Q: What does DFT-PBEsol give for SrScIn [P4/nmm]?
A: The N(E) within ~0.4 eV of EF is 0.812 states/eV per atom.

Task: estimate the r2SCAN+D4+SOC result for AgSbSe3 [Cmcm].
Answer: N(E) within ~0.4 eV of EF 0.213 states/eV per atom